Calculated properties

* MgIn2Cl4 (C2/m): rVV10 volume 26.4 Å³ per atom
* Ti$_2$CAs (P6$_3$/mmc): BEEF-vdW volume 13.4 Å³ per atom
* SrPdO$_3$ (P6$_3$22): r2SCAN+D3(BJ) volume 15.0 Å³ per atom
* Sc2InAl2N5 (I4mm): PBEsol volume 10.5 Å³ per atom
* Ti$_5$Ru (P4/mmm): vdW-DF3-opt2 volume 16.0 Å³ per atom
* V$_2$NiSi$_2$ (P4/mbm): HSE06 volume 12.3 Å³ per atom
* ZrTi$_2$CuN (P4/mmm): vdW-DF3-opt2 volume 14.5 Å³ per atom
* Y$_2$GaSi$_2$ (C2/m): r2SCAN+D3(BJ) volume 20.1 Å³ per atom
* HfZr$_2$C$_3$ (P3m1), (0001) biaxial strain, ε = -1.6%: PBEsol volume 15.6 Å³ per atom
* SnSi$_5$ (I-4m2): r2SCAN volume 22.3 Å³ per atom
* Ag$_2$CdSnBr$_6$ (R3): vdW-DF3-opt1 volume 28.4 Å³ per atom
* MgSnSiO5 (Cc): PBEsol volume 11.9 Å³ per atom